DFT results

| Crystal | Space group | System | Theory | Result |
|---|---|---|---|---|
| Au3 La6 Pd9 Sb10 Si2 | C222 | small pair separation | mBEEF | density of states within about 0.4 eV of the Fermi energy 0.355 states/eV per atom |
| Ca1 Pt2 Y1 | P4/mmm | - | r²SCAN+SOC | density of states within about 0.4 eV of the Fermi energy 0.420 states/eV per atom |
| As1 Cu2 Ni1 S4 | I-42m | Ag substitutional on Cu, 1 out of 8 | SG4 | density of states within about 0.4 eV of the Fermi energy 0.572 states/eV per atom |
| Mo1 Re1 S8 V2 | Pmm2 | neutral Mo self-interstitial, 24-atom supercell | vdW-DF-cx | density of states within about 0.4 eV of the Fermi energy 0.352 states/eV per atom; degree of spin polarisation around EF -9.40 %; net spin magnetisation per cell 3.003 μ_B; max. atomic spin moment ms 1.965 μ_B |
| Ca4 Sr3 | I4/mmm | neutral Ca vacancy (next to 8 Ca and 6 Sr), 35-atom supercell | HISS | density of states within about 0.4 eV of the Fermi energy 1.017 states/eV per atom |
| B1 Pt4 U1 | P6/mmm | - | MGGAC | density of states within about 0.4 eV of the Fermi energy 0.629 states/eV per atom; degree of spin polarisation around EF 53.54 %; max. atomic spin moment ms 2.604 μ_B |
| Mn1 Mo2 Ti1 | F-43m | neutral Ti-on-Mn antisite defect, 32-atom supercell | HSE06 | density of states within about 0.4 eV of the Fermi energy 0.575 states/eV per atom |
| Al1 Cu5 Pt4 | P-1 | - | r²SCAN+SOC | density of states within about 0.4 eV of the Fermi energy 0.382 states/eV per atom |
| VGe2 | I4/mmm | - | LDA | density of states within about 0.4 eV of the Fermi energy 0.493 states/eV per atom |
| Ag2 Ga1 Zn1 Zr12 | Fm-3 | - | PBEsol | density of states within about 0.4 eV of the Fermi energy 0.986 states/eV per atom; alloy formation enthalpy from the Pm-3 parent compounds Zr6AgGa and Zr6AgZn -0.466 meV atom⁻¹ |
| RuZn4 | I4/m | Al substituting for Zn, 1 in 20 | r2SCAN | density of states within about 0.4 eV of the Fermi energy 0.345 states/eV per atom |
| Al2 Hf6 N1 | Fm-3m | neutral C interstitial defect, 36-atom supercell | r2SCAN | density of states within about 0.4 eV of the Fermi energy 0.648 states/eV per atom |
| Nb2 Se7 Te1 W2 | P1 | I substitutional on Se (site 3 of 7), 1 out of 14 | optB88-vdW | density of states within about 0.4 eV of the Fermi energy 0.430 states/eV per atom |
| Co1 Mg1 Zn12 | C2/m | - | BEEF-vdW | density of states within about 0.4 eV of the Fermi energy 0.266 states/eV per atom |
| Ca4 Hf1 N8 Nb3 | R-3m | neutral Nb vacancy, 32-atom supercell | HSE06 | density of states within about 0.4 eV of the Fermi energy 0.106 states/eV per atom |
| Co1 Ir1 Si2 Sr2 | P-4m2 | neutral Ar interstitial defect, 24-atom supercell | TASK | density of states within about 0.4 eV of the Fermi energy 0.429 states/eV per atom |